Simulation summary

When CsBaAu3Sb2 (R-3m) is calculated with r2SCAN+rVV10, the bulk modulus B0 is 25 GPa.
When monoclinic sodium nickel oxide (start: r²SCAN) is calculated with spin-polarised G₀W₀@r2SCAN (with PBEsol+U's spin-orbit coupling added), the r2SCAN+G0W0 band gap with SOC is 1.13 eV, the splitting between majority- and minority-spin CBMs in r²SCAN-based G0W0 with spin-orbit interaction is 0.00 eV and the position of the lowest empty d state relative to the CBM from r²SCAN-based G₀W₀ with spin-orbit coupling is 0.00 eV.
We ran r2SCAN+rVV10 on AgAl2Cl7 (Cc) and found that its mass per unit volume is 2.65 g/cc, its decomposition energy (negative if stable) is 32 meV atom⁻¹ and its atomisation energy per atom is 3.57 eV/atom.
When CeAl4 (I4/mmm) is calculated with r2SCAN meta-GGA, the mean atomic volume is 21 Å³ per atom.
When ScHCl (R-3m) is calculated with vdW-DF3-opt2, the theoretical energy gap is 0.0 eV.
We ran r2SCAN meta-GGA on MgCo2Sn (I4/mmm) and found that its mean atomic volume is 14 Å³ per atom.
When potassium pyrosulfate (C2) is calculated with HSE06 hybrid DFT, the total magnetic moment per atom is 0.0 μ_B/atom.
When Cs4Ag2Te3 (C2/c) is calculated with HSE06 hybrid DFT, the theoretical smallest valence-to-conduction band separation at the same k-point is 2.82 eV.